Simulation summary

| Crystal | Symmetry | Case | experimental value | Functional | Remark | Result |
|---|---|---|---|---|---|---|
| MgV5Ru6 | - | (001) film, about 13 Å thick ({110} on the underlying cubic axes), with Ni for the outermost Ru | - | DFT (PBEsol) | - | net magnetization 0.2 μB per atom |
| Rh8Pt | I4/mmm, No. 139 | (110) facet, 11.4 Å film | - | r2SCAN meta-GGA | - | density of electronic states g(E) within roughly 0.2 eV on either side of the Fermi level 1.455 states/eV per atom |
| Ta2Mo2S5Se3 | P3m1, No. 156 | - | - | r2SCAN+D3(BJ) | - | lattice constant a 3.296 Å; lattice constant c 25.05 Å |
| CrPO5 | P4/n, No. 85 | - | - | rVV10 | - | incompressibility 49 GPa |
| AgHg2AlSe4 | I-42m, No. 121 | (100) facet, 15.0 Å film | - | PBEsol+D3 | - | electron affinity (EA) 5.1 eV |
| WSi | P4/nmm | - | - | HSE06 hybrid DFT | - | theoretical bandgap energy 0.0 eV |
| In4AlAs3Sb2 | Cm, No. 8 | - | - | r2SCAN+D4 | doubtful: it includes the strain energy of another functional's geometry | formation enthalpy -0.3 eV atom⁻¹ |
| HgZn2S3 | R3m, No. 160 | copper atom occupying a zinc lattice site (Cu_Zn) (site 1 of 2), 1 in 8 | - | optB88-vdW | doubtful: the moment doesn't fit the electron count, so bands are partly filled on this k-mesh | total magnetization of the cell 0.539 μB; largest on-site spin moment 0.137 μB |
| BaCaGa | P4/nmm, No. 129 | neutral calcium self-interstitial (Ca_i), 24-atom cell, from the pure elements | - | r2SCAN meta-GGA | - | formation energy 0.4 eV |
| Sr3Ga3Ge2TaO14 | P321 | Fe substituting for Ge, 1 in 4 | - | DFT (PBEsol) | - | total magnetization of the cell 4 μB; largest on-site spin moment 2.763 μB |
| BaAg4Sb2 | P4_2/mnm, No. 136 | (100) facet, 12.7 Å film | - | HSE06 hybrid DFT | - | density of electronic states g(E) within roughly 0.2 eV on either side of the Fermi level 0.229 states/eV per atom |
| NdAl2Ge2 | P-3m1, No. 164 | (11-20) facet, 4.2 Å film | - | SevenNet-l3i5 (machine-learned potential) | - | surface formation energy 0.7 J m⁻² |
| Ti2ZnO | Cmcm, No. 63 | (001) facet, 8.2 Å film | - | r2SCAN meta-GGA | - | density of electronic states g(E) within roughly 0.2 eV on either side of the Fermi level 0.630 states/eV per atom |
| ZrNi5Si | P4/mmm, No. 123 | neutral nickel antisite on the silicon site (Ni_Si), 28-atom cell | - | DFT-LDA | - | density of electronic states g(E) within roughly 0.4 eV on either side of the Fermi level 0.501 states/eV per atom |
| Ba2TiMnSe6 | - | (10-10)-oriented film, about 12 Å thick, with Te for the outermost Se | - | HSE06 hybrid DFT | - | largest on-site spin moment 3.626 μB |
| Ag2Cu7Al3 | Imm2 | - | - | r2SCAN+D3(BJ)-ATM | - | density of electronic states g(E) within roughly 0.4 eV on either side of the Fermi level 0.269 states/eV per atom |
| Cu2ZnO4 | R3m | Ga substituting for Zn (6-fold site), 1 in 4 | - | HSE06 hybrid DFT | doubtful: the cell isn't fully relaxed | ΔE_sub -2.1 eV |
| Tl2TiCl2Br4 | C2/m, No. 12 | - | - | DFT (PBEsol) | - | formation enthalpy -1.3 eV atom⁻¹ |
| CoCu3Sn6 | P21/c | (001) surface, 18.2 Å film | - | HSE06 hybrid DFT | doubtful: it includes the strain energy of another functional's geometry | surface formation energy 0.8 J m⁻² |
| ZnO2 | Pa-3 | (001) surface, 4.9 Å film | - | TM | - | E_vac − E_VBM 5.2 eV |
| NaPrS2 | R-3m, No. 166 | (11-20) facet, 6.1 Å film | - | DFT (PBEsol) | - | electron affinity (EA) 3.2 eV |
| α-Sr3P2O8 | - | - | formation enthalpy -985.4 kcal/mol (298 K) | optB88-vdW | doubtful: it includes the strain energy of another functional's geometry | formation enthalpy -3.2 eV atom⁻¹ |
| Y3Cu2Ga9 | C2/m | Al substituting for Ga (6-fold site), 1 in 18 | - | HSE06 hybrid DFT | doubtful: the cells may differ in a second way, such as a distortion that only some of them made, so their differences needn't come from the stated change | density of electronic states g(E) within roughly 0.4 eV on either side of the Fermi level 0.279 states/eV per atom |
| IrSnS4 | C2/m, No. 12 | two-dimensional crystal, 2 layers | - | rVV10 | - | work function φ 6.3 eV |
| Ta3Nb5 | P4/mmm, No. 123 | (110) facet, 6.9 Å film | - | r2SCAN+D3(BJ)-ATM | doubtful: it includes the strain energy of another functional's geometry | surface formation energy 2.6 J m⁻² |
| Ru3PtNi2 | Pmma, No. 51 | (100) facet, 3.7 Å film | - | r2SCAN meta-GGA | - | work function φ 5.1 eV |
| PtNiO2 | - | (11-20)-oriented film, about 7 Å thick (on the ordered crystal's own axes), with Hg for the outermost Ni | - | HSE06 hybrid DFT | doubtful: the cells may be in different spin or electronic states, so their differences needn't come from the stated change | work function φ 4.1 eV |
| RhAuIn4 | - | (101) film, about 7 Å thick ({111} on the underlying cubic axes), with Tl for the outermost In | - | DFT-LDA | - | work function φ 4.1 eV |
| FeCo4Ni3B4 | Amm2 | Ru substituting for Co (next to 4 B, 2 Co and 9 Ni), 1 in 12 | - | r2SCAN meta-GGA | - | lattice constant a 7.173 Å; b 4.174 Å; lattice constant c 7.051 Å; mean distance between the dopant and its 15 nearest neighbours 2.498 Å; atomic volume change ΔΩ/Ω0 1.461 % |
| TiMoGe4 | F222 | - | - | r2SCAN+SOC | - | density of electronic states g(E) within roughly 0.2 eV on either side of the Fermi level 0.417 states/eV per atom |
| D022 NbAl3 | I4/mmm | Ca substituting for Nb, 1 in 9 | - | DFT (PBEsol) | - | density of electronic states g(E) within roughly 0.4 eV on either side of the Fermi level 0.224 states/eV per atom |
| TaWO4 | Pmn2_1, No. 31 | - | - | r2SCAN meta-GGA | - | cell volume per atom 11 Å³/atom |